Computed values

formula & symmetry & system & theory & result \\
\hline
Mg$_{26}$HgSe$_{27}$ & Fm$\bar{3}$m & - & HSE06 & formation enthalpy -1.3 eV/atom \\
K6Ti2O7 & P21/c & (10-2) surface & r2SCAN & surface energy per unit area 0.3 J/m2 \\